crystal & space group & system & theory & remark & ΔE$_{f}$ [eV per atom] \\
\hline
Ge8S3SeTe4 & Cm & - & HSE06 hybrid DFT & - & -0.09 \\
IrRhTaZn & I-4m2 & - & DFT (PBEsol) & - & -0.58 \\
C$_{2}$PS$_{3}$Y$_{6}$ & C2/m & - & r2SCAN+SOC & - & -1.79 \\
Ti3Pt5Ag4 & Cm & - & PET-OMat-S (machine-learned potential) & - & -0.33 \\
GeS$_{8}$Si$_{3}$ & P1 & - & rVV10 & - & -0.67 \\
As$_{3}$Mo$_{4}$P & Pm & - & optPBE-vdW & - & -0.26 \\
Al$_{4}$FeY & Pmma & - & DFT (PBEsol) & - & -0.47 \\
Br$_{2}$Cl$_{2}$Cs$_{2}$F$_{2}$Ge & Fmmm & - & r2SCAN meta-GGA & - & -1.99 \\
Bi$_{2}$ClScSe$_{4}$ & C2/m & - & rMS-RPBEl & doubtful: it includes the strain energy of another functional's geometry & -0.77 \\
K$_{2}$O$_{8}$SSe & P1 & - & vdW-DF-cx & - & -1.30 \\
Co$_{6}$HfSi$_{6}$Ti$_{2}$ & Fmmm & - & HSE06 hybrid DFT & doubtful: it includes the strain energy of another functional's geometry & -0.51 \\
FeCo5Zn2 & I4/mmm & - & DFT-LDA & doubtful: it includes the strain energy of another functional's geometry & 0.00 \\
Co$_{3}$IrPt$_{2}$Ti$_{2}$ & C2/m & - & DFT (PBEsol) & - & -0.55 \\
Ca$_{5}$Mg$_{4}$Y & P4/mmm & - & PET-OMAD-S (machine-learned potential) & - & -0.03 \\
Bi$_{5}$S$_{3}$SbTe$_{6}$ & Cm & nanosheet, 1 layer thick & DFT-LDA & - & -0.17 \\
GaGe$_{2}$V$_{5}$ & I4/mcm & - & DFT (PBEsol) & - & -0.40 \\